Task: estimate the optB86b-vdW result for Sb_{Si} in ordered Ge₀.₇₅Si₀.₂₅ in P6₃mc (1 in every 8 substituted).
Answer: calculated gap between filled and empty levels 0.000 eV

Task: estimate the DFT (LDA) result for GeMoSi in Pmn2₁.
Answer: lattice constant a 3.361 Å, lattice constant b 6.153 Å and lattice constant c 8.416 Å

Q: What does DFT (LDA) give for the 3C-silicon carbide(110) surface in F4̄3m (hydrogen-terminated film, 13.9 Å thick)?
A: The ionization potential is 5.24 eV.

Q: What does DFT-PBE give for Cl substituting for O (site 2 of 3) in RhIr3O8 in Cmmm (1 in 16)?
A: The density of states within about 0.4 eV of the Fermi level is 0.490 states/eV per atom.